compound; system; theory; remark; segregation energy relative to the same defect in bulk Al3Sc (negative = favourable) [eV]
diffusion of the Al self-interstitial along the Σ3 (112)[1-10] symmetric tilt grain boundary in L12 Al3Sc; -; RPBE; not checked against measurements; -1.92
diffusion of the Sc vacancy along the coincidence interface of Al3Sc(111) with Ti-terminated TiN(111); matched at 1:4 surface cells, rotated by 0°, TiN strained by -3.4% and -3.4%; RPBE; "the same calculation in r2SCAN missed its lab check; an idealized interface"; 0.14
diffusion of the Sc self-interstitial along the coincidence interface of Al3Sc(111) with two sheets of graphene; matched at 3:16 surface cells, rotated by 30°, graphene strained by 1.8% and 1.8%; rev-vdW-DF2; "the same calculation in r2SCAN missed its lab check; an idealized interface; the defect's lowest form includes an antisite, and might come apart"; -3.70
diffusion of the interstitial H along the coincidence interface of Al3Sc(111) with O-terminated α-quartz SiO2(0001); matched at 3:4 surface cells, rotated by 30°, SiO2 strained by 1.7% and 1.7%; PBEsol; "the same calculation in r2SCAN missed its lab check; an idealized interface; a lower structure may exist"; -1.08